{"compound": "aqueous cleavage of the Si-O bond of Si(OSiH3)2(SiH3)-OSiH3 (a cluster model of silicon's native oxide) by H3PO4", "system": "1 M etchant, 3 more waters treated explicitly, associative channel", "method": "r2SCAN-D4/SMD//B3LYP-D4", "remark": "this method missed its lab check; in ωB97M-V/SMD it lies below a neighboring minimum, so is no barrier from that side", "free energy of the second transition state (Si–O bond breaking and hydrogen transfer) with respect to the isolated reactants at 25 °C [kJ/mol]": 67.4}
{"compound": "substitutional W on a Si site at the C54 TiSi2(001)/Si-terminated 3C-SiC(111) coincidence interface", "system": "a single solute atom per 0.59 nm², 3:7 in-plane cell ratio, misoriented by 10.7°, SiC strained 1.6%/1%, shortest axis taken as a and longest as c", "method": "DFT-PBEsol", "remark": "the same calculation in r2SCAN missed its lab check; an idealized interface, with no sites tried inside the SiC; includes a transfer of charge that parted faces wouldn't have", "Rice-Wang ΔW_sep per solute, solute retained on the cleaved SiC surface (< 0 embrittling) [eV]": 3.77}
{"compound": "α-Ge", "system": "substitutional Se dopant (Se_Ge), lowest-energy structure taken separately for each charge", "method": "hybrid DFT (HSE06)", "isotropic elastic dipole in charge state 0 (positive for lattice expansion) [eV]": 6.6}
{"compound": "two-HF pathway for Si–N cleavage in the Si(CH3)(NH2)2-NHSiH3 model of SiCN in aqueous solution", "system": "3 additional explicit water molecules, 1 M preassociated etchant, associative pathway", "method": "ωB97M-V/SMD//B3LYP-D4", "remark": "this method missed its lab check", "electronic energy of the third intermediate (an adduct) with respect to the isolated reactants [kJ/mol]": -166.1, "ΔE_elec(separated reactants → TS4, H transfer) [kJ/mol]": -134.7, "electronic energy of the adduct formed as the fourth intermediate, taking the reactants at infinite separation as zero [kJ/mol]": -149.2, "electronic energy of transition state 5 (H transfer) vs. separated reactants [kJ/mol]": -125.5, "electronic energy of adduct intermediate I5 measured from the separated-reactant limit [kJ/mol]": -135.5, "ΔE_TS6 vs. isolated reactants, Si-N scission [kJ/mol]": -127.1}
{"compound": "OH-covered monoclinic HfO2(-111) (2.3 terminal OH nm⁻², 2.3 bridging OH nm⁻²)", "system": "band of the O-H stretch of hydrogen-bonded OH bonded to two Hf (the lower in wavenumber of 2 such; one mode per cell) at the reacting site after the step O-H* + Si(nPr)Cl3 → O-Si(nPr)Cl2* + HCl, slab model with a cell area of 1.3 nm²", "method": "r2SCAN+rVV10", "remark": "not checked against measurements; the product may have lower forms", "integrated IR absorption intensity per cell, polarised along the surface normal [km/mol]": 18}
{"compound": "amorphous gallium-zinc oxide (1:1 Ga:Zn)", "system": "O atom (bonded to 2 Ga and 1 Zn at 1.88 to 2.03 Å), defect-free, melt-quenched sample 7", "method": "HSE06 on r2SCAN geometries", "remark": "such values missed their lab check; a learned potential made the glass", "¹⁷O quadrupolar coupling constant C_Q [MHz]": 6.42}
{"compound": "decomposition of adsorbed BH2N(C(CH3)(NCH3))(CH3) to adsorbed N,N'-dimethylacetamidinate and adsorbed BH2 over Rh(111)", "system": "Me-amd: N,N'-dimethylacetamidinate", "method": "harmonic transition-state theory on rev-vdW-DF2", "remark": "this method missed its lab check on barriers; a lower, chelated state may have been missed", "log10 of the forward rate constant in s⁻¹ at 200 °C": 5.1, "log10 of the forward rate constant in s⁻¹ at 300 °C": 6.6, "log10 of the forward rate constant in s⁻¹ at 400 °C": 7.6}
{"compound": "atomic O on the Si/Ti-terminated Ti5Si3(0001) surface", "system": "2.1 O atoms/nm², most stable site", "method": "rev-vdW-DF2", "smallest of the three oxygen vibration frequencies in the rigid-lattice approximation [cm⁻¹]": 409, "middle of three vibrational eigenfrequencies with only the O atom free to move [cm⁻¹]": 410, "highest of the three vibrational frequencies of O (host atoms fixed) [cm⁻¹]": 428}